Calculated properties

[optB88-vdW] VReS4 (vanadium rhenium sulfide) (P-3m1), +1.5% isotropic strain within the (0001) plane: density of states within about 0.4 eV of the Fermi level = 0.680 states/eV per atom, spin polarisation near the Fermi level = -8.25 %, largest spin moment on one atom = 0.665 μB
[PBE] WC-type CrC (P-6m2), -3% (0001) biaxial strain, out-of-plane dimension fixed (remark: without LO-TO splitting): top optical phonon = 653 cm-1
[SevenNet-0 (machine-learned potential)] RuSi2 (ruthenium silicide) (Fm-3m), at the lattice parameters of CoSi2: lowest optical phonon at the zone centre (negative if imaginary) = 318.9 cm⁻¹
[LDA] Al5BN3P3 (Cm), 6 GPa: density of states within about 0.4 eV of the Fermi level = 0.077 states/eV per atom